Computed values

The reaction Sn-O + HBr → Sn-Br + H-O of one molecule with one Sn-O bond in non-crystalline SnO2 (representative scissile bond of 2.05 Å, attacked Sn center 6-fold coordinated by O, departing O 3-fold by Sn, angled 102° and 130° from that bond) was studied in r²SCAN+rVV10 (remark: not checked against measurements; a learned potential made the glass; other bonds change too; the search is unsure in glasses with a metal; includes a lasting rearrangement of the glass), where its energy of the pre-reaction complex relative to the gas-phase molecule and the bare glass equals 4.85 eV. The etch step (*O)3Si(OH) + H2O(g) → (*O)2Si(OH)2 + *OH (H2O breaking the Si-O back bond, with a neighbouring group of the surface as the proton's relay) on α-cristobalite SiO2(101) surface with 4.9 NH2 groups per nm² (1.63 nm² slab model) was studied in r²SCAN+rVV10 (remark: the surface is metastable, as it has a lower form; charges from the smooth valence density), where its Σq_Bader (gas-derived atoms, products adsorbed) equals -0.38 e. Within HSE06, silver substituting for gallium (Ag(Ga)) in Al7GaN8 (Cm, monoclinic) (ordered phase of the alloy) is found to have a 0–0 transition energy for electron capture starting from charge state -1 of 2.76 eV, a reorganisation energy λ for electron capture by a centre of charge -1 of 0.59 eV, an avg. phonon energy (e⁻ capture at q = -1) of 76 meV, a Huang–Rhys factor S (lower bound, electron capture, q = -1) of 7.7, a classical electron capture barrier for charge state -1 of 2.01 eV and a vertical emission energy for radiative electron capture by the -1 state of 2.18 eV. Within ωB97M-V//ωB97X-D3(BJ), the gas-phase ion-pair formation e⁻ + Nb(tBu)F4 → Nb(tBu)F3⁺ + F⁻ + e⁻ (remark: not checked against measurements) is found to have a thermochemical threshold Eth(0 K) of 8.95 eV. A Si atom (bonded to 4 O at 1.61 to 1.65 Å; 2.6 Å from the defect's centre; 1.2 Å into the amorphous SiO2 from the interface) at an O vacancy (charge +2; 0.6 Å into the amorphous SiO2 from the interface) in a stack of monoclinic HfO2(001) slab supported on non-crystalline SiO2 was studied in HSE06 (remark: one small model of the interface), where its Si IAO charge (ground state) equals 1.76 e. An ordered monolayer of the thiol C11H22S (R-SH → RS* + ½ H2, R = undec-10-enyl) on clean cobalt (0001) surface (5.44 molecules/nm², 2 per cell) was studied in rev-vdW-DF2 (remark: this kind of calculation missed its lab check; such changes were mostly too negative), where its work function change upon coating equals -1.37 eV. An isolated [110] nanowire with a diameter of 0.48 nm, made of W2N (ditungsten nitride) (I41/amd, tetragonal) (9 atoms/cell, cell formula W6N3) was studied in r2SCAN (remark: this method missed its lab check on elements' work functions; partly reconstructed from the ideal cut; magnetic here, unlike the bulk, perhaps spuriously), where its work function equals 3.87 eV. Within ωB97M-V/SMD//B3LYP-D4, the reaction of HF with Zn(OH)(H2O)2–TeH (model compound for ZnTe) that cleaves the Zn–Te linkage in aqueous solution (3 extra explicit H2O, [etchant] = 1 M, incoming ligand coordinates to the metal first) (remark: this method missed its lab check; includes the metal's uptake of water; the metal may hold too few waters) is found to have an electronic energy of the reactant complex relative to the isolated reactants of -104.9 kJ/mol, a TS1 electronic energy relative to the free reactants (Zn-F bond forms) of -82.3 kJ/mol, an electronic energy of the pre-cleavage intermediate bearing a new non-water ligand on the metal, referenced to the free reactants of -111.2 kJ/mol and a relative electronic energy of the product complex (separated reactants set to zero) of -72.2 kJ/mol. gaseous WOCl4(NCMe) (name: (acetonitrile)tetrachlorooxotungsten) was studied in G0W0@ωB97X-D3(BJ)//ωB97X-D3(BJ) (remark: not checked against measurements), where its binding energy of occupied level 1 counted down from the HOMO, degenerate levels counted once equals 10.4 eV, its binding energy of occupied level 2 counted down from the HOMO, degenerate levels counted once equals 11.1 eV, its binding energy of occupied level 3 counted down from the HOMO, degenerate levels counted once equals 11.3 eV, its binding energy of occupied level 4 counted down from the HOMO, degenerate levels counted once equals 11.7 eV, its binding energy of occupied level 5 counted down from the HOMO, degenerate levels counted once equals 12.6 eV and its binding energy of occupied level 6 counted down from the HOMO, degenerate levels counted once equals 13.4 eV. the reaction CH3OH* → CH3* + OH* on Rh(211) precovered with 1.7 (MeCp) per nm² (lateral cell area: 1.78 nm²) was studied in rev-vdW-DF2 (remark: the layer has a lower arrangement that the search missed; a lower path, on which other bonds change too, may exist), where its transition-state C–O bond length for the bond being broken equals 2.00 Å, its rigid-slab imaginary frequency at the first-order saddle point, given as a positive number equals 575 cm-1, its q_ads(TS), net Bader charge equals -0.25 e and its ΔZPE‡ (forward) equals -0.13 eV. Within rev-vdW-DF2, Pt(PF3)3_ads on platinum (111) (remark: some starts fell apart, so it may be short-lived) is found to have a net QTAIM charge on the adsorbate of 0.29 e, a ΔΦ upon adsorption (1 adsorbate per 1.69 nm²) of -0.45 eV and a highest adsorbate normal-mode frequency (harmonic approximation) of 868 cm-1. Within r²SCAN+rVV10, Y,H-codoped polar orthorhombic HfO2 (Pca2₁) with Y on 6.25% of cation sites and H on 3.12% of anion sites (zero stress, one Hf30Y2O62H2 special quasirandom structure (SQS)) is found to have a cell volume divided by the number of cation sites of 33.38 Å3 and a mean anion polar displacement (fluorite reference) of 0.279 Å. Within rev-vdW-DF2, the reaction MoOCl4(g) + 7/3 SiH3CH3(g) → MoSi2(s) + 1/3 SiCl3CH3(g) + CO(g) + 3 H2(g) + CH4(g) + 3 HCl(g) (remark: this method missed its lab check, putting depositions too far uphill) is found to have an electronic reaction energy ΔEr of 0.37 eV, a reaction free energy at 200 °C with each gas at 1 bar of -2.73 eV, a reaction free energy at 300 °C with each gas at 1 bar of -3.30 eV and a reaction free energy at 400 °C with each gas at 1 bar of -3.87 eV. a 6-atom palladium cluster supported on monolayer HfS2 in the 1T phase (most favorable adsorption geometry found, cluster unreacted with the surface) was studied in HSE06+D3(BJ)//r²SCAN+rVV10 (remark: the same calculation in r2SCAN+rVV10 missed its lab check; a larger cell may hold a lower, longer shape), where its Eb/n relative to isolated adatoms (positive = attractive) equals -0.29 eV and its cohesive energy per atom of the adsorbed cluster, including its bonding to the surface, vs. free atoms (positive = bound) equals 2.98 eV. Within r²SCAN on HSE06 geometries, the vacancy–nitrogen complex (V(O)–N(O)) in C-type yttrium oxide (charge +2, spin 1/2, about C1 symmetry, nucleus: N with 4 Y at 2.21 to 2.89 Å, part of the defect and with the most spin) is found to have a ¹⁴N nuclear quadrupole coupling constant of 5.96 MHz and a net spin within the atom's Voronoi cell of 0.853 electrons. A Cl atom (bonded to Ta; Cl-Ta 2.34 Å; one of 4 alike) of intact adsorbed TaCl5 on Si0.5Ge0.5(100)-2×1 with 1 ML of H (one on every dimer atom) (coverage 0.82 × 10¹⁴ cm⁻²) was studied in r²SCAN+rVV10 (remark: one random arrangement of the alloy), where its vertical position with respect to the top non-H surface atom prior to adsorption equals 2.1 Å.